First-principles data

r²SCAN with spin–orbit coupling predicts that CdOH (No. 12) has a valence spin splitting of 0.00 meV, a valence spin splitting coefficient α of 0.00 eV Å, a conduction spin splitting of 0.00 meV and a conduction spin splitting coefficient α of 0.00 eV Å.

r²SCAN+rVV10 gives RbSb₂Cl₇ (No. 2) a mean Bader charge (Rb) of 0.89 e, a mean Bader charge (Sb) of 1.70 e and a mean Bader charge (Cl) of -0.61 e.